Computed values

1. SiCl4 adsorbed on bare In0.5Ga0.5As(110), coverage 0.69 per nm², reacted: split into SiCl3 (on As) and Cl (on Ga), 1 Si-Cl bond opened: ωB97M-V//r²SCAN+rVV10 (remark: the same calculation in r2SCAN+rVV10 missed its lab check; the alloy is an ordered stand-in; other products may be lower) E_ads for reactive adsorption from the gas phase (negative if exothermic) -1.48 eV
2. pair of neutral He and Mo atoms in vacuum, zero of energy at infinitely separated atoms, lowest electronic state obtained: scalar-relativistic CCSD(T) (remark: not checked against measurements) interaction energy at a separation of 1.3 Å 5.714 eV, interaction energy at a separation of 1.4 Å 3.963 eV, interaction energy at a separation of 1.5 Å 2.897 eV, interaction energy at a separation of 1.6 Å 2.041 eV, interaction energy at a separation of 1.8 Å 1.084 eV, interaction energy at a separation of 2 Å 0.639 eV
3. alpha-quartz SiO2 (P3221), interstitial Pt, charge -1, spin 1/2, about C1 symmetry, nucleus: Si with 4 O at 1.66 to 1.86 Å and 1 Pt at 2.20 Å, 2.2 Å from the atom with the most spin: DD-PBE0 on HSE06 geometries (remark: this charge is never the stable one; the isotropic part lacks core polarization) Si-29 contact hyperfine constant -109 MHz, anisotropic HF interaction constant b for ²⁹Si (defined by A∥ = a + 2b) -7.26 MHz
4. the third transition state in the aqueous cleavage of the Si-O bond of Si(OH)F2-OSiH3 (a cluster model of SiO2) by two HF, 3 further explicit waters, etchant at 1 mol/L, its parts already together, associative path; at this point: 4 H transfers: B3LYP-D4/C-PCM length of the Si–O bond to the leaving group 1.815 Å, modulus of the imaginary frequency ω_i 481 cm-1
5. reaction TiCpCl* → TiCl* + (Cp)* on Al-terminated Al3Ti(110): harmonic transition-state theory on rev-vdW-DF2 (remark: this method missed its lab check on barriers; only an estimate, as no saddle converged) log10 of the rate constant of the forward reaction in s⁻¹ at 200 °C -3.9, log10 of the rate constant of the forward reaction in s⁻¹ at 300 °C -0.9, log10 of the rate constant of the forward reaction in s⁻¹ at 400 °C 1.2, log10 of the reverse reaction rate per site in s⁻¹ at unit coverages and 300 °C 8.5
6. β-Si3N4(0001) with NH2 and NH coverages of 6.0 and 6.0 nm⁻², band of the antisymmetric N-H stretch of weakly hydrogen-bonded NH2 bonded to Si (one mode per cell) at the reacting site after the step N-H* + SiH3(NiPr2) → N-SiH3* + HNiPr2, supercell cross-section 1.5 nm²: r²SCAN+rVV10 (remark: such values missed their lab check in r2SCAN+rVV10; the product may have lower forms) harmonic wavenumber 3600 cm-1, harmonic frequency with H replaced by D 2653 cm-1
7. clean molybdenum (110) surface, reaction Ru(EtCp)2 → C14H17Ru* + H* (by C-H scission; Ru(EtCp)2 = bis(ethylcyclopentadienyl)ruthenium) at a full inhibitor layer of 3-hexyne (bound by hexyne → C6H9* + ½ H2; 3.3 per nm²), A = 1.54 nm², P = 10 Pa: transition-state theory on optB88-vdW//r²SCAN+rVV10 (remark: not checked against measurements; an unconfirmed saddle; assumes that the H is carried off; the inhibitors move aside, over an unknown barrier; with estimated vibrations) log10(net TOF / s⁻¹) at 150 °C, without competing reactions -13.1, log10(net TOF / s⁻¹) at 250 °C, without competing reactions -10.9, log10(net TOF / s⁻¹) at 350 °C, without competing reactions -9.3
8. the gas-phase protolysis GaF3 + HCl → GaClF2 + HF: CCSD(T)//ωB97X-D3(BJ) (remark: the same calculation in ωB97M-V missed its lab check on activation energies; its basis overbinds saddles with such heavy atoms, so the barrier is probably too low) Δ‡H at 298 K (singlet PES, referenced to separated reactants) -30.5 kJ mol⁻¹
9. gas-phase reaction Ir(C5Me5)(cod) → Ir(C5Me5) + cod, cod: 1,5-cyclooctadiene: a collision-limit estimate on r²SCAN-D4//PBE0-D3(BJ) (remark: not checked against measurements) upper bound on log10(k∞/s⁻¹) at 200 °C -30.9, upper bound on log10(k∞/s⁻¹) at 300 °C -21.7, upper bound on log10(k∞/s⁻¹) at 400 °C -15.2
10. tetragonal P42/nmc phase of ZrO2 with 12.5% of its cations replaced by Ge atoms clustered on adjacent sites, Zr28Ge4O64 supercell, zero stress: r²SCAN+rVV10 Ge effective coordination number 4.7, mean bond length around Ge 1.845 Å, Zr effective coordination number 6.5, mean bond length around Zr 2.141 Å, O effective coordination number 2.9, mean bond length around O 2.081 Å
11. 211 MAX phase Ti2AlC, after r2SCAN structural relaxation: PBEsol G/A (ballistic) across (0001) 0.180 ×10¹⁵ S/m², G/A (ballistic) across (10-10) 0.535 ×10¹⁵ S/m², G/A (ballistic) across (11-20) 0.509 ×10¹⁵ S/m², G/A (ballistic) across (10-11) 0.530 ×10¹⁵ S/m²
12. amorphous multicomponent oxide with In, Ga and Zn cations in a mole ratio of 3:1:2, O atom (bonded to 3 In; 2.08 Å from the defect) at interstitial H (charge -1; as a hydroxyl; nearest metals Zn at 2.3 Å, In at 2.4 Å, In at 2.7 Å, In at 2.8 Å and In at 3.0 Å): HSE06 on r²SCAN geometries (remark: such values missed their lab check; a learned potential made the glass; metals trap two of the electrons, and in HSE06 such forms are almost never as stable as charge +1; includes a lasting rearrangement of the glass) ¹⁷O quadrupole coupling constant (C_Q) 5.89 MHz
13. ferroelectric orthorhombic hafnia, H hopping between interstitial positions, path: the lowest for long-range travel along one line, charge +1: DD-r²SCAN (remark: not checked against measurements) migration barrier 0.87 eV
14. a-InGaO (In:Ga = 3:1), O atom (bonded to 4 In at 2.09 to 2.31 Å) (the higher in coupling of 2 such), melt-quench model no. 1, without defects: LAK on r²SCAN geometries (remark: such values missed their lab check; a learned potential made the glass; the sign means little, as η is near 1) ¹⁷O quadrupole coupling constant (C_Q) 2.12 MHz
15. gas-phase reaction Ge(OiPr)4 + H2O → Ge(OH)(OiPr)3 + iPrOH: r²SCAN-D4//PBE0-D3(BJ) (remark: not checked against measurements; the barrier from the reactants' complex may be much higher) one-step enthalpic barrier at 298 K, measured from the isolated reactants 39.9 kJ mol⁻¹
16. loss of one H atom from adsorbed CCHO to the Ru(10-11) surface, leaving CCO* and H*: rev-vdW-DF2 (remark: not checked against measurements) surface reaction energy ΔE, each adsorbate in its own cell -0.30 eV
17. gas-phase reaction IrCp(CO)2 + NH3 → Ir(NH2)(CO)2 + CpH: CCSD(T)//PBE0-D3(BJ) (remark: not checked against measurements; the saddle lies below the separated products; the barrier from the reactants' complex may be much higher) one-step enthalpic barrier at 298 K, measured from the isolated reactants 119.5 kJ mol⁻¹
18. gas-phase reaction RuCl2 → RuCl + Cl: a collision-limit estimate on r²SCAN-D4//PBE0-D3(BJ) (remark: not checked against measurements; spin-orbit coupling is treated only roughly) upper bound on log10(k∞/s⁻¹) at 200 °C -30.2, upper bound on log10(k∞/s⁻¹) at 300 °C -22.0, upper bound on log10(k∞/s⁻¹) at 400 °C -16.3
19. 3C-silicon carbide, O_C–P_Si center, minimum-energy configuration at every charge state: HSE06 (remark: the pair may not be bound; not checked against measurements) ε(2+/3+) − E_v 0.30 eV, pressure coefficient of ε(+3/+2) − E_V 7 meV/GPa, pressure coefficient of the depth of the (+3/+2) charge transition level below the conduction band edge -10 meV/GPa
20. reaction Ru(acac)3* + H* → Ru(acac)2* + Hacac* on Al-terminated RuAl(100), Hacac: acetylacetone (enol), acac: acetylacetonate: harmonic transition-state theory on rev-vdW-DF2 (remark: this method missed its lab check on barriers; the path may rise further; only an estimate, as no saddle converged) 200 °C forward rate constant per site at unit coverages, log10(k/s⁻¹) 10.4, 300 °C forward rate constant per site at unit coverages, log10(k/s⁻¹) 10.7, 400 °C forward rate constant per site at unit coverages, log10(k/s⁻¹) 10.9, log10 of the reverse reaction rate per site in s⁻¹ at unit coverages and 300 °C -25.0
21. LiNbO3-type lithium tantalate, point defect C_i, growth conditions chosen to minimise the dopant's formation energy, C chemical potential 0 eV referenced to the element: r²SCAN with HSE06 band edges (remark: a lower state may be missing; not checked against measurements) defect formation energy ΔH_D,q (q = -2, E_F = E_V) 13.82 eV, formation energy ΔE_f with the Fermi level at the center of the bandgap 1.39 eV
22. Cu1 Ge6 Y2 (Amm2, orthorhombic), r²SCAN geometry, b < a < c setting: PBEsol + Boltzmann transport with a constant mean free path (remark: the same calculation in r2SCAN missed its lab check) low-field ordinary Hall constant at 295 K for a field applied along the a direction (positive if hole-like) 4.14 ×10⁻¹⁰ m³/C, 295 K ordinary Hall coeff. (low field, B along b, − for electrons, + for holes) 10.1 ×10⁻¹⁰ m³/C, ordinary weak-field Hall coefficient at 295 K with the field along the c axis (negative for electron-like carriers) 6.47 ×10⁻¹⁰ m³/C, directionally averaged low-field Hall coefficient R_0 at T = 295 K 6.92 ×10⁻¹⁰ m³/C
23. W(110) with a terrace Br coverage of 0.9 nm⁻², etch step *WBr2 + *Br → WBr3(g) (the W is an adatom, and takes Br from the terrace), 1.13 nm^2 surface supercell: transition-state theory on rev-vdW-DF2//r²SCAN+rVV10 (remark: not checked against measurements; the products lie above the transition state) log10(k/s⁻¹) for barrier crossing at 25 °C -9.7, log10(k/s⁻¹) for barrier crossing at 250 °C -0.1, log10(k/s⁻¹) for barrier crossing at 600 °C 5.0
24. t-Hf0.5Zr0.5O2 (100) slab in vacuum (P42/nmc, 8 cation layers), indexed using lattice parameters 3.6, 3.6 and 5.2 Å, Hf planes alternating with Zr planes, 3 O-to-NH exchange(s) per 37 Å² on each of the two surfaces: HSE06 on r²SCAN+rVV10 geometries (remark: not checked against measurements; it may have no barrier to the lower form; sensitive to the arrangement of H; only metastable) absolute vacuum-level difference between the two surfaces 0.00 eV
25. antipolar orthorhombic (Pbca) HfO2 with Al on 12.5% of the cation sites and compensating vacancies on 3.12% of the O sites, with the dopants filling adjacent cation planes in turn, normal to the polar phase's c axis, Hf28Al4O62 supercell, zero stress: r²SCAN+rVV10 (remark: not checked against measurements) total energy difference with respect to the polar Pca2_1 polymorph 11.4 meV per formula unit
26. gaseous InCl2Br, name: bromodichloroindium: binary-encounter-Bethe (BEB) theory on Hartree-Fock orbitals with an ωB97M-V threshold (remark: not checked against measurements) electron-impact ionization rate constant (Maxwellian EEDF, T_e = 2 eV) 2.2e-16 m³/s, electron-impact ionization rate constant (Maxwellian EEDF, T_e = 3 eV) 2.3e-15 m³/s, electron-impact ionization rate constant (Maxwellian EEDF, T_e = 5 eV) 1.7e-14 m³/s, electron-impact ionization rate constant (Maxwellian EEDF, T_e = 10 eV) 9.2e-14 m³/s
27. conversion of adsorbed Rh(CH2CHCH2)2 and adsorbed hydrogen into adsorbed Rh(CH2CHCH2) and adsorbed CH3CHCH2 on Rh(211): rev-vdW-DF2 (remark: this method puts whole depositions too far uphill) surface reaction energy ΔE, each adsorbate in its own cell -0.09 eV
28. pair of neutral Rb and Cd atoms in vacuum, classical trajectories on the repulsive branch of the lowest potential curve found, at the stated c.m. energy: scalar-relativistic ωB97M-V (remark: not checked against measurements) transport cross section at 100 eV 5.03 Å², transport cross section at 300 eV 3.14 Å², transport cross section at 1000 eV 1.77 Å², transport cross section at 3000 eV 0.924 Å²
29. Ge2 Ru2 Sr1 (I4/mmm, tetragonal), after r2SCAN structural relaxation: HSE06 resistivity–mean free path product for transport along a, constant-λ approximation 33.0 ×10⁻¹⁶ Ω m², c-axis ρ₀λ figure of merit in the constant-mean-free-path approximation 33.1 ×10⁻¹⁶ Ω m², resistivity times electron mean free path (same λ for all states, from the directional mean of the conductivity) 33.1 ×10⁻¹⁶ Ω m²
30. aqueous cleavage of the Si-O bond of Si(OSiH3)2(CH3)-OSiH3 (a cluster model of a low-k organosilicate) by water (helped by NH4⁺), 3 extra explicit H2O, [etchant] = 1 M, associative pathway: B3LYP-D4/C-PCM (remark: this method missed its lab check) Gibbs free energy rise ΔG (25 °C, between the two barrier-defining points of ωB97M-V) 127.0 kJ mol⁻¹
31. polar orthorhombic HfO2 (space group 29) with cation-site Lu at 18.8% and compensating O vacancies on 4.69% of the O sublattice, stress-free, Hf26Lu6O61 SQS supercell, one configuration: HSE06 (remark: not checked against measurements; the polar phase is strongly distorted; a more distorted form of the stress-free polar phase is lower) Hill-averaged bulk modulus 202 GPa, shear modulus (Voigt–Reuss–Hill average) 88 GPa
32. ZnTe (F-43m), Ge on Zn's site: r²SCAN+rVV10 with HSE06 band edges (remark: such peaks were too low in GaN) peak photon energy emitted if electron capture by the +1 charge state is radiative 1.20 eV